Compound; Space group; Functional; States at the Fermi level [per eV per atom]
tetragonal PdRu2Nb; P4/mmm, tetragonal; DFT (r2SCAN); 0.70
Ag6Zn3Ga2; P-1; DFT (r2SCAN); 0.25
V3W6Cr2; C2/m; DFT (r2SCAN); 0.43
tetragonal CoMnLaGe2; I-4m2, tetragonal; DFT (r2SCAN); 0.17
tetragonal SnGa5Mg4; P4/mmm, tetragonal; DFT (r2SCAN); 0.36
Ta2Ru3Ge; P4/mmm; DFT (r2SCAN); 0.61
orthorhombic Ga4Co3Y2; Fmmm, orthorhombic; DFT (r2SCAN); 0.51
tetragonal Sn3PdRh4La2; P-4m2, tetragonal; DFT (r2SCAN); 0.52
cubic AlPdRhSc; F-43m, cubic; DFT (r2SCAN); 0.58
monoclinic Ga4Cu2Zr3; C2/m, monoclinic; DFT (r2SCAN); 0.38
orthorhombic ZnPdHf; Cmcm, orthorhombic; DFT (r2SCAN); 0.46
ErMo6Se8; R-3; DFT (r2SCAN); 0.50